crystal; space group; case; functional; result
La2Pd4NiSb3; P-4m2, tetragonal; neutral La-site vacancy, 30-atom cell; DFT (r2SCAN); electronic DOS in a window of about ±0.4 eV centered on the Fermi energy 0.748 states/eV per atom
Ti2MoPd; Fm-3m, cubic; neutral Pd-site vacancy, 32-atom cell; AM05; electronic DOS in a window of about ±0.4 eV centered on the Fermi energy 0.661 states/eV per atom
BaSrMg2Si2; P4mm, tetragonal; -; HSEsol; electronic DOS in a window of about ±0.4 eV centered on the Fermi energy 0.071 states/eV per atom
TaRuPtPd; Pmmm; neutral Pt-on-Ta antisite, 32-atom cell; hybrid DFT (HSE06); electronic DOS in a window of about ±0.4 eV centered on the Fermi energy 0.584 states/eV per atom
BaMoW2Se3; P21/m; -; optPBE-vdW; "electronic DOS in a window of about ±0.4 eV centered on the Fermi energy 0.445 states/eV per atom; ΔH_mix relative to BaMo3Se3 (P63/m) and BaW3Se3 (P63/m) -1.388 meV per atom"
Y4Ag; I4/m, tetragonal; substitutional Pb on the Ag site, 1 in 5; r2SCAN+SOC; electronic DOS in a window of about ±0.4 eV centered on the Fermi energy 1.282 states/eV per atom
TaWS3Se; -; Cl substituting for S (site 1 of 3) in a sheet, 1 in 18; DFT (r2SCAN); electronic DOS in a window of about ±0.4 eV centered on the Fermi energy 0.331 states/eV per atom
TaNb7N5; Amm2, orthorhombic; neutral Nb-site vacancy (site 2 of 4), 26-atom cell; BEEF-vdW; electronic DOS in a window of about ±0.4 eV centered on the Fermi energy 0.510 states/eV per atom